Computed values

r2SCAN run on Li3Cu3Al2 (R3m) finished: crystal density = 4.25 g/cm^3, energy above the convex hull of competing phases = 4 meV atom⁻¹, E_coh per atom = 3.14 eV atom⁻¹, DOS(E_F) = 0.29 per eV per atom
an estimate of Ce³⁺'s light (r2SCAN+U ΔSCF and a learned potential's force constants, scaled to measurement) run on RbGdHgS3 (Cmcm) finished: estimated Ce³⁺ 5d→4f emission energy = 2.63 eV